## FePd8CuNi [Cm]
hybrid DFT (HSE06) results
remark: doubtful: it includes the strain energy of another functional's geometry
formation energy referenced to the C2/m phases of FePd₈Cu₂ and FePd₈Ni₂: -3.432 meV atom⁻¹